{"compound": "dissociation of adsorbed CH3NHCH into adsorbed CH3NHC and an adsorbed H atom on Si-terminated MnP-type RhSi(011) (axes b < a < c)", "method": "harmonic transition-state theory on optB88-vdW//rev-vdW-DF2", "remark": "the same calculation in rev-vdW-DF2 missed its lab check on barriers", "log10 of the forward rate constant in s⁻¹ at 200 °C": -1.3, "log10 of the forward rate constant in s⁻¹ at 300 °C": 1.2, "log10 of the forward rate constant in s⁻¹ at 400 °C": 3.0, "log₁₀(k_−1/s⁻¹), reverse step, per site with θ = 1 for each reacting adsorbate, T = 300 °C": 5.2}
{"compound": "Si-terminated bare CoSi2(111) surface (outermost trilayer Si-Co-Si)", "system": "N atom (bonded to N, and to Co of the surface) of intact adsorbed N2, adsorbed at an areal density of 0.91/nm²", "method": "r2SCAN+rVV10", "nitrogen–nitrogen bond length [Å]": 1.11, "interatomic distance of the N-Co bond (adsorbate to substrate) [Å]": 1.81, "z coordinate relative to the highest non-hydrogen atom of the slab without adsorbate [Å]": 1.6}
{"compound": "gas-phase WCl5 + AlH3 ligand-exchange product complex before dissociation into WHCl4 and AlH2Cl", "system": "S = 1/2", "method": "PBE0-D3(BJ)//ωB97X-D3(BJ) (ωB97X-V for some structures)", "remark": "not checked against measurements; strong spin-orbit coupling is left out", "enthalpy relative to the separated reactants at 298 K [kJ mol⁻¹]": -231.5}
{"compound": "electron attachment to an isolated SiCl2(SH) molecule with dissociation into neutral SiCl2 and the SH⁻ anion", "method": "B2GP-PLYP-D3(BJ)//ωB97X-D3(BJ)", "remark": "not checked against measurements", "thermochemical threshold E_th(0 K) [eV]": -0.15}
{"compound": "(Al, Ta)-codoped t-Hf0.5Zr0.5O2 (P42/nmc) with dopants on 6.25% and 6.25% of cation sites, respectively", "system": "-2% biaxial strain relative to the polar phase's (001) plane, lowest-energy orientation for this phase, one Hf14Zr14Al2Ta2O64 SQS cell", "method": "DFT (LDA)", "remark": "the same calculation in r2SCAN+rVV10 missed its lab check; the tetragonal cell is distorted, and is tetragonal only on average", "mean static relative permittivity at constant strain": 29.0, "static ε_33^S/ε_0 (axis 3 along both the film normal and the fourfold axis)": 18.2, "lowest principal static dielectric constant at constant strain": 18.2, "intermediate principal component of the static permittivity tensor (clamped)": 31.2, "largest principal static ε_r at constant strain": 37.6}
{"compound": "5-atom Cu cluster on Si(100)-(2×1):H with one H on each dimer atom", "system": "lowest-energy structure found, unreacted with the surface", "method": "DFT-PBEsol", "remark": "the same calculation in r2SCAN+rVV10 missed its lab check; rests on an intact structure that is metastable against reacting with the surface", "E_f/atom, referenced to the bulk metal [eV]": 1.13, "energy released per atom on forming the adsorbed cluster from free gas-phase atoms (positive if exothermic) [eV]": 2.95, "energy cost of dividing into two surface-bound clusters with 3 and 2 atoms [eV]": 0.92}
{"compound": "a 5-layer stack of MoS2 in AbA CaC AcA CaC AbA stacking", "system": "sites lettered from the bottom, anions in capitals", "method": "optB86b-vdW", "remark": "not checked against measurements", "lattice constant (fixed at the monolayer value) [Å]": 3.161, "layer-layer binding energy per vdW interface [meV/Å^2]": 25.28, "electrostatic potential step Δφ across the slab (vacuum above minus below) [mV]": 0.0, "P_2D (out of plane, positive upward) [pC/m]": 0.000}
{"compound": "Hf_W with an adjacent S vacancy in freestanding single-layer 2H-WS2", "method": "r2SCAN+rVV10", "remark": "not checked against measurements", "formation energy when neutral (from hcp Hf, bcc W and α-S) [eV]": 2.38}
{"compound": "MgAg2In", "space_group": "Fm-3m, cubic", "method": "PBEsol + Boltzmann transport", "remark": "the same calculation in r2SCAN missed its lab check; the lattice has imaginary phonons at 295 K in one or more functionals", "phonon-limited electrical resistivity at 295 K [μΩ·cm]": 6.33, "phonon-limited electrical resistivity at 373 K [μΩ·cm]": 8.06, "phonon-limited electrical resistivity at 673 K [μΩ·cm]": 14.7}
{"compound": "dissociative electron attachment to gas-phase AsO2Cl yielding AsO2⁻ + Cl", "method": "ωB97M-V//ωB97X-D3(BJ)", "remark": "not checked against measurements", "thermochemical threshold E_th(0 K) [eV]": -0.97}
{"compound": "α-Al₂O₃", "space_group": "R-3c", "system": "substitutional bismuth impurity at the aluminum site, neutral, defect concentration 1 × 10²⁰ cm⁻³", "method": "PBEsol (partly with r2SCAN force constants) + T-matrix and Boltzmann transport", "remark": "the same calculation in r2SCAN missed its lab check", "mode-averaged phonon-defect scattering rate at 2 THz with only the interatomic force constants (IFCs) perturbed [ns⁻¹]": 0.77, "mode-averaged phonon-defect scattering rate at 3 THz with only the interatomic force constants (IFCs) perturbed [ns⁻¹]": 4.2, "mode-averaged phonon-defect scattering rate at 4 THz with only the interatomic force constants (IFCs) perturbed [ns⁻¹]": 16, "mode-averaged phonon-defect scattering rate at 6 THz with only the interatomic force constants (IFCs) perturbed [ns⁻¹]": 170, "mode-averaged phonon-defect scattering rate at 8 THz with only the interatomic force constants (IFCs) perturbed [ns⁻¹]": 160, "mode-averaged phonon-defect scattering rate at 12 THz with only the interatomic force constants (IFCs) perturbed [ns⁻¹]": 190}
{"compound": "α-GaN", "system": "complex formed by a nitrogen monovacancy and an iron dopant on a gallium site (VN–FeGa), charge +1, spin 5/2, about Cs symmetry, nucleus: Ga with 4 N at 1.94 to 1.97 Å, 3.18 Å from the atom with the most spin, mean of 2 alike", "method": "hybrid DFT (HSE06)", "remark": "the isotropic part lacks core polarization", "principal value of A(⁶⁹Ga) closest to zero [MHz]": 6.54, "middle principal value of A(⁶⁹Ga) by magnitude [MHz]": 7.18, "gallium-69 hyperfine parameter along the principal axis of strongest coupling [MHz]": 10.2}
{"compound": "an O dangling bond (backed by two Hf) with added H near the interface of amorphous HfO2 on monolayer WSe2", "system": "1.0 Å into the amorphous HfO2 from interface 2", "method": "r2SCAN+rVV10", "remark": "one site in one model; this method missed its lab check", "O–H bond length in charge state 0 [Å]": 0.979, "ω_e of the O-H stretch, charge state 0 [cm-1]": 3524, "anharmonic O–H stretch-mode frequency at charge state 0 [cm-1]": 3317, "harmonic ν(O-D) at q = 0 [cm-1]": 2566, "anharmonic O-D LVM wavenumber, q = 0 [cm-1]": 2456}
{"compound": "acid dissociation [SbF(OH)2(H2O)] ⇌ [SbF(OH)3]⁻ + H⁺ in water", "method": "DLPNO-CCSD(T)/CBS//B3LYP-D4 plus ωB97M-V/SMD solvation with no outer waters and a literature proton hydration energy", "remark": "the same calculation in ωB97M-V/SMD missed its lab check; the method's mean absolute error on like measurements is 4.4 log units", "acid dissociation exponent at 25 °C": 11.2}
{"compound": "zinc-blende AlSb", "system": "indium dopant on an aluminum site (InAl), charge state q = 0", "method": "PBEsol (partly with r2SCAN force constants) + T-matrix and Boltzmann transport", "remark": "the same calculation in r2SCAN missed its lab check", "κ_L at 300 K with 1 × 10¹⁷ defects/cm³ [W m⁻¹ K⁻¹]": 40.7, "κ_L at 300 K with 1 × 10¹⁸ defects/cm³ [W m⁻¹ K⁻¹]": 40.1, "κ_L at 300 K with 1 × 10¹⁹ defects/cm³ [W m⁻¹ K⁻¹]": 36.0, "κ_latt(300 K) at a defect concentration of 1×10²⁰ cm⁻³ [W m⁻¹ K⁻¹]": 23.8, "κ_lat(300 K) at a defect concentration of 1×10²¹ cm⁻³ [W m⁻¹ K⁻¹]": 10.9}
{"compound": "amorphous Si3N4 with 4.3 NH2 and 4.3 NH per nm²", "system": "MoO2Br2 adsorbed on a full inhibitor layer of acetic acid (bound by AcOH + NH2* → C2H3O2* + NH3; 4.3 per nm²), less one molecule per cell,, 1.16 nm² cell", "method": "r2SCAN+rVV10", "remark": "one patch of a glass that a learned potential made; the slab has a lower form", "d_min(O_molecule–H_surface) [Å]": 2.21, "closest approach of the molecule's Mo to any inhibitor O atom [Å]": 2.30, "d_min(Mo_molecule–N_surface) [Å]": 2.24, "precursor Mo height relative to the top of the undisturbed layer (highest heavy atom) [Å]": -0.8, "net Bader charge on the adsorbed molecule [e]": -0.22}
{"compound": "Cu + Kr system (two neutral atoms in free space)", "system": "spin treatment: unrestricted, state: lowest found", "method": "scalar-relativistic r2SCAN", "⟨S²⟩ value at R = 0.6 Å": 0.76, "⟨S²⟩ value at R = 0.7 Å": 0.77, "⟨S²⟩ value at R = 0.8 Å": 0.75, "⟨S²⟩ value at R = 0.9 Å": 0.75, "⟨S²⟩ value at R = 1 Å": 0.75, "⟨S²⟩ value at R = 1.1 Å": 0.75}
{"compound": "cation-codoped polar orthorhombic HfO2 containing Gd (12.5% of cation sites) and Ta (12.5% of cation sites)", "system": "fully relaxed, single Hf24Gd4Ta4O64 SQS", "method": "r2SCAN+rVV10", "average Bader charge of Gd [e]": 2.20, "average Bader charge of Hf [e]": 2.73, "average Bader charge of Ta [e]": 3.03, "average Bader charge of O [e]": -1.35}
{"compound": "O-site N in amorphous In-Zn mixed oxide ([In]:[Zn] = 5:1)", "system": "charge 0, with N bonded to Zn at 2.03 Å, In at 2.18 Å, In at 2.26 Å, In at 2.33 Å", "method": "DFT (r2SCAN)", "remark": "a learned potential made the glass", "q_Bader of that N [e]": -1.24}
{"compound": "antipolar o-HfO2 (100) film (Pbca, freestanding, 6 cation layers thick)", "system": "indices based on a 10.0 × 5.2 × 5.0 Å unit cell, +3% in-plane biaxial strain, no adsorbates", "method": "r2SCAN+rVV10", "remark": "not checked against measurements; it may have no barrier to the lower form; only metastable", "average bond length d_avg of surface O coordinated to 2 metal atoms [Å]": 1.97, "mean Bader charge of 2-coordinate oxygen at the surface [e]": -1.21, "average bond length d_avg of surface O coordinated to 4 metal atoms [Å]": 2.25, "mean Bader charge of 4-coordinate oxygen at the surface [e]": -1.37}
{"compound": "fourth intermediate in the aqueous cleavage of the Si-O bond of SiF3-OSi(OH)3 (a cluster model of SiO2) by HO2⁻ (keeping its O-O bond)", "system": "3 further explicit waters, etchant at 1 mol/L, associative path; at this point: adduct", "method": "ωB97M-V/SMD//B3LYP-D4", "Wiberg bond index of the Si–O bond to the leaving group": 0.46, "IAO partial charge of the central Si [e]": 1.92, "leaving O atom charge (IAO) [e]": -0.97}
{"compound": "bare Ir(111) surface", "system": "reaction C5H5* → C5H4* + H* (ligand's decomposition on a metal; following CpH → C5H5* + H), surface supercell of 1.02 nm²", "method": "transition-state theory on rev-vdW-DF2//r2SCAN+rVV10", "log10 k (k in s⁻¹) at 100 °C": -1.0, "log10 k (k in s⁻¹) at 200 °C": 2.1, "log10 k (k in s⁻¹) at 300 °C": 4.1, "log10 k (k in s⁻¹) at 400 °C": 5.5}
{"compound": "gaseous SiMe3(acac)", "system": "name: (acetylacetonato)trimethylsilane", "method": "ωB97X-D3(BJ)", "maximum bond angle θ(C-Si-O) [deg]": 142, "angle subtended at Si by two O atoms [deg]": 39}
{"compound": "a-SiO2 (4.1 Si-CH3/nm²)", "system": "C atom (in a molecule with no bond to the surface; bonded to H, C and N; 0.6 Å below the adsorbate-free surface's top heavy atom) of intact adsorbed imidazole, adsorbed at an areal density of 0.69/nm²", "method": "HSE06 ΔSCF on r2SCAN+rVV10 geometries", "remark": "not checked against measurements; one small patch, and a learned potential made the glass", "core-level C 1s binding-energy shift (relative to C bonded to H, C and N in gaseous imidazole, 1.37 and 1.37 Å from its heavy neighbours) [eV]": -1.31}
{"compound": "the reaction AlHF* → AlH* + F* on Al-terminated γ-TiAl(110)", "method": "rev-vdW-DF2", "remark": "this method missed its lab check", "activation barrier relative to the adsorbed reactant [eV]": 0.47}
{"compound": "Be + V system (two neutral atoms in free space)", "system": "lowest-lying state found, central collision (b = 0), energy in the centre-of-mass frame", "method": "scalar-relativistic MP2", "remark": "not checked against measurements", "distance of closest approach r_0 at E = 3000 eV [Å]": 0.1658}
{"compound": "AuAl", "space_group": "P2_1/m, monoclinic", "system": "aluminum monovacancy (VAl), β = 92°", "method": "PBEsol + transition-state theory with r2SCAN vibrations", "remark": "the same calculation in r2SCAN missed its lab check on diffusion in compounds; the path runs obliquely to this direction", "log10 of the defect's own diffusion coefficient in cm²/s at 300 °C across (001)": -9.5}
{"compound": "gaseous Ta(SiCl3)Cl4", "method": "PBE0-D3(BJ)", "permanent dipole moment [D]": 2.07, "orbital energy of the HOMO [eV]": -8.00, "calculated energy difference between the LUMO and the HOMO [eV]": 4.47, "zero-point vibrational correction [kJ mol⁻¹]": 30.3, "S°_298 [J/(mol K)]": 517, "harmonic IR peak position of the most intense band [cm-1]": 577}
{"compound": "second transition state in the aqueous oxidation of the Ge-Si bond of Ge(SiH3)2F-SiH3 (a cluster model of SiGe) by HO2⁻", "system": "3 further explicit waters, etchant at 1 mol/L, multistep oxidation; at this point: Ge-Si breaks", "method": "B3LYP-D4/C-PCM", "Ge–Si distance to the leaving group [Å]": 2.547, "magnitude of the imaginary vibrational frequency [cm-1]": 127}
{"compound": "O3 adsorbed on hydroxylated bixbyite In2O3(111), with 3.4 bridging OH per nm²", "system": "coverage 0.56 per nm², intact", "method": "r2SCAN+rVV10", "E_def(surface) [eV]": 0.10, "E(adsorbate in adsorbed geometry) − E(relaxed free adsorbate) [eV]": 0.08, "ΔE_int of the deformed adsorbate and slab [eV]": -1.02, "ΔE_c,nl on adsorption (nonlocal dispersion term) [eV]": -0.21, "change in zero-point vibrational energy on adsorption [eV]": 0.04, "largest harmonic wavenumber of the adsorbed species [cm-1]": 1164}
{"compound": "AlMe2Cl adsorbed on Pt(111), with a quarter layer of O in fcc hollows (2×2)", "system": "coverage 0.94 per nm², reacted: split into AlCH3Cl (on O and Pt) and CH3 (on O), 1 Al-C bond opened", "method": "r2SCAN+rVV10", "remark": "not checked against measurements; counts from the monomer, though the vapour can be largely dimers; other products may be lower", "energy change on reactive adsorption of the gas-phase molecule (negative if exothermic) [eV]": -3.55}
{"compound": "amorphous Ta2O5 surface with an OH density of 4.7 nm⁻²", "system": "reaction O-H* + MoO2Cl2 → O-MoO2Cl* + HCl at a full inhibitor layer of butanethiol (bound by BuSH + OH* → C4H9S* + H2O; 3.1 per nm²), 1.27 nm² supercell, gas pressure 10 Pa", "method": "transition-state theory on ωB97M-V//r2SCAN+rVV10", "remark": "not checked against measurements; one patch of a glass that a learned potential made; the slab has a lower form; with estimated vibrations", "log10(net TOF / s⁻¹) at 250 °C, without competing reactions": -2.9, "log10(net TOF / s⁻¹) at 400 °C, without competing reactions": -2.6, "log10(net TOF / s⁻¹) at 550 °C, without competing reactions": -2.4}